Calculated properties

According to HSE06, Bi replacing Zr in HfZrO4 in P-1 (atomically ordered alloy) has a d_NN(Bi–O) at q = +1 of 2.06 Å, a distance of the Bi atom from the lattice site, charge +1 of 0.04 Å, a d_NN(Bi–O) at q = -1 of 2.16 Å and a distance of the Bi atom from the lattice site, charge -1 of 0.08 Å.

At the DD-RSH-CAM level, Bi on In's site in bixbyite In2O3 in Ia-3 (on the 24d site with 6 O neighbours at a mean 2.19 Å) shows a d_NN(Bi–O) at q = +2 of 2.07 Å, a distance of the Bi atom from the lattice site, charge +2 of 0.04 Å, a d_NN(Bi–O) at q = 0 of 2.25 Å and a distance of the Bi atom from the lattice site, charge 0 of 0.04 Å.

According to r²SCAN, Bi replacing La in hexagonal La2O3 in P-3m1 (remark: this charge state isn't settled) has a d_NN(Bi–O) at q = +2 of 2.13 Å and a distance of the Bi atom from the lattice site, charge +2 of 0.24 Å.